Simulation summary

Within PBEsol, nickel-site silver (site 3 of 4) in Ni9ZnGa2 (space group P4/mmm, #123) (substituted fraction x = 1/36) is found to have an electronic density of states near the Fermi level (within about 0.4 eV) of 1.091 states/eV per atom, a spin polarisation of the electronic states near the Fermi level of -28.58 %, a total magnetic moment per cell of 9.905 μ_B and a largest on-site spin moment of 0.407 μ_B.
Within LDA, Mg2ScZn9 (space group C2/m, #12) is found to have an electronic density of states near the Fermi level (within about 0.4 eV) of 0.354 states/eV per atom.
Vanadium-site titanium in Sc3VRu4 (space group R-3m, #166) (substituted fraction x = 1/4) was studied in r²SCAN, where its electronic density of states near the Fermi level (within about 0.4 eV) equals 0.615 states/eV per atom.
Within rev-vdW-DF2, platinum-site gold in PtNiGe2 (space group P21/m, #11) (Au doping level: 12.5%) is found to have an electronic density of states near the Fermi level (within about 0.4 eV) of 0.364 states/eV per atom.